Q: What does PET-MAD-S 1.6 (machine-learned potential) give for Pt₇Au₂ [P3̄1m]?
A: The wavenumber of the lowest-lying optical phonon at the Brillouin zone centre (negative if imaginary) is 60.31 cm^-1.

Q: What does r2SCAN meta-GGA give for the (1 0 1) Ti₆CSb₂ surface [Fm3̄m] (4.8 Å thick film)?
A: The vacuum work function is 4.07 eV.

Q: What does BEEF-vdW give for a Ga-for-Al substitution (Ga_{Al}) (next to 12 Ti) in Ti₈Al₃ [C2/m] (substituted fraction x = 1/9) (remark: doubtful: it includes the strain energy of another functional's geometry)?
A: The substitution energy E_sub is -0.16 eV.

Q: What does DFT (PBEsol) give for Sn₃Ge₄Te₇ [Cm]?
A: The calculated largest spacing between adjacent energy levels near the Fermi level is 0.335 eV and the calculated electronic gap between occupied and empty levels is 0.335 eV.

Experimentally, undoped Ga2S3 (Cc) has a band gap of 3.4 eV.
Task: estimate the r2SCAN+rVV10 result for Al substituting for Ga (site 1 of 2) in monoclinic Ga2S3 [Cc] (1 in 16).
Answer: calculated largest spacing between adjacent energy levels near the Fermi level 2.340 eV and calculated electronic gap between occupied and empty levels 2.340 eV

Task: estimate the r2SCAN meta-GGA result for a Cl-for-O substitution (Cl_{O}) (site 5 of 6) in K₂Cu₃Se₄O₁₂ [P1̄] (substituted fraction x = 1/24).
Answer: total magnetic moment per cell 5 Bohr magnetons and maximum site-projected spin moment 0.700 Bohr magnetons

Task: estimate the DFT (PBEsol) result for the (1 0 0) Mn₃Co surface [I4/mmm] (8.7 Å thick film) (remark: doubtful).
Answer: D(E) averaged from about 0.2 eV below to about 0.2 eV above E_F 1.166 states/eV per atom, degree of spin polarisation around E_F -0.92 % and maximum site-projected spin moment 3.014 Bohr magnetons

Q: What does DFT (PBEsol) give for NiBiF₅ [C2/c] (remark: not the ground state)?
A: The maximum site-projected spin moment is 1.668 Bohr magnetons.

Q: What does AM05 give for a neutral Al vacancy (8-fold site) in Ni3Cu3Al2 [R3m] (32-atom cell, from the pure elements) (remark: doubtful: it includes the strain energy of another functional's geometry)?
A: The formation energy is 2.47 eV.

Q: What does HSE06 hybrid DFT give for the (100) surface of TiPd3 [I4/mmm] (3.9 Å film)?
A: The calculated electronic band gap is 0.00 eV.

Q: What does r2SCAN+SOC give for the (110) surface of Sc3BiTe2 [I4/mmm] (11.7 Å film) (remark: doubtful: it includes the strain energy of another functional's geometry)?
A: The surface energy γ is 0.35 J m⁻².

Q: What does r2SCAN meta-GGA give for the neutral Na vacancy (V_{Na}) in NaCaCoH₆ [F4̄3m] (cell size N_atoms = 36)?
A: The average nearest-neighbor outward relaxation at the defect site is 0.041 Å and the largest displacement of a host atom is 0.052 Å.

Task: estimate the PET-MAD-S 1.6 (machine-learned potential) result for RbGeF₂Cl [P2₁/m].
Answer: incompressibility 12 GPa

Task: estimate the HSE06 hybrid DFT result for CuAg4Au3Al [Cm].
Answer: mean atomic volume 16.7 A^3/atom

Task: estimate the HSE06 hybrid DFT result for a Hg-for-B substitution (Hg_{B}) in Ga₂BP₃ [Cm] (substituted fraction x = 1/6).
Answer: calculated largest spacing between adjacent energy levels near the Fermi level 1.594 eV and calculated electronic gap between occupied and empty levels 0.000 eV

Task: estimate the r2SCAN meta-GGA result for the (101̄0) Ti₃Mo₃Ge₂Si surface [P6̄2m] (6.0 Å thick film).
Answer: surface energy γ 2.21 J m⁻²

Q: What does HSE06 hybrid DFT give for the neutral S vacancy (V_{S}) (next to 1 Hg, 2 Mg and 1 Zn) in Mg₂HgZn₃S₆ [Cm] (36-atom host supercell, chemical potentials taken from the elemental phases)?
A: The formation energy is 2.57 eV.

Task: estimate the DFT (PBEsol) result for Mo₃CAs [Cmcm].
Answer: mean atomic volume 13.4 A^3/atom

Task: estimate the HSE06 hybrid DFT result for the (1 0 0) ScMnSi surface [P4/nmm] (5.6 Å thick film).
Answer: D(E) averaged from about 0.2 eV below to about 0.2 eV above E_F 0.326 states/eV per atom, degree of spin polarisation around E_F -23.02 % and maximum site-projected spin moment 3.692 Bohr magnetons

Q: What does r2SCAN meta-GGA give for In₃ZnGa₁₁P₁₅ [P1]?
A: The a is 8.754 Å, the cell parameter along the b axis is 8.779 Å and the c lattice constant is 10.33 Å.

Task: estimate the HSE06 hybrid DFT result for the neutral Pd vacancy (V_{Pd}) in Ba₂Pd₆SiP [R3̄m] (30-atom host supercell, chemical potentials taken from the elemental phases) (remark: doubtful: it includes the strain energy of another functional's geometry).
Answer: formation energy 1.30 eV

Task: estimate the r2SCAN meta-GGA result for Ta4N3 [Fmmm].
Answer: mean atomic volume 11.8 A^3/atom

Task: estimate the HSE06 hybrid DFT result for CdGa₄Bi₄S [Cm].
Answer: calculated largest spacing between adjacent energy levels near the Fermi level 0.242 eV and calculated electronic gap between occupied and empty levels 0.242 eV

Task: estimate the r2SCAN meta-GGA result for LaIrZn [Pnma].
Answer: D(E) averaged from about 0.4 eV below to about 0.4 eV above E_F 0.490 states/eV per atom

Task: estimate the r2SCAN meta-GGA result for a neutral Bi-on-Ti antisite (Bi_{Ti}) in Ti₆InBi [Pm3̄] (cell size N_atoms = 32).
Answer: average nearest-neighbor outward relaxation at the defect site 0.068 Å and largest displacement of a host atom 0.195 Å

Q: What does r2SCAN meta-GGA give for Au₄In₂Sb [R3̄m]?
A: The mean atomic volume is 22.2 A^3/atom.

Q: What does HSEsol give for the (0 1 0) Y₂CrMnO₆ surface [P2₁/c] (8.5 Å thick film) (remark: not the ground state)?
A: The net spin moment is 0.70 Bohr magnetons per atom.

Q: What does PBEsol+U give for LaCuO3 [R-3c]?
A: The D(E) averaged from about 0.4 eV below to about 0.4 eV above E_F is 0.270 states/eV per atom.

Q: What does r2SCAN+SOC give for the (100) surface of Au2InSn [Pmmn] (6.4 Å film) (remark: doubtful)?
A: The D(E) averaged from about 0.2 eV below to about 0.2 eV above E_F is 0.472 states/eV per atom.

Task: estimate the HSE06 hybrid DFT result for the (112̄0) Ba₂BiI surface [R3̄m] (12.6 Å thick film).
Answer: calculated electronic band gap 1.14 eV

Task: estimate the r2SCAN meta-GGA result for the (1 1 0) CaY₂Ru surface [P4/mmm] (7.2 Å thick film).
Answer: average nearest-neighbour interatomic distance 3.055 Å, film thickness measured between the outermost atomic centers 5.574 Å and shortest interatomic distance 2.749 Å

Q: What does vdW-DF3-opt2 give for ordered Ga₀.₆Al₀.₄P₀.₆Sb₀.₄ [R3m] (remark: doubtful: it includes the strain energy of another functional's geometry)?
A: The formation energy from the elements is -0.28 eV atom⁻¹.